Calculated properties

Calculations on Pt2ZrSr (P4/mmm) with r2SCAN yield a G-modulus of 38.4 GPa, a Young's modulus E of 102 GPa, a Poisson ratio of 0.32, a ρ_calc of 10.8 g/cm³, a bulk modulus of elasticity of 96.0 GPa and a universal anisotropy index A^U of 0.29.
Calculations on ZnCu3Sr2Ge4 (P-4m2) with r2SCAN yield a G-modulus of 40.7 GPa, a Young's modulus E of 104 GPa, a Poisson ratio of 0.28, a ρ_calc of 6.40 g/cm³, a bulk modulus of elasticity of 76.7 GPa and a universal anisotropy index A^U of 0.14.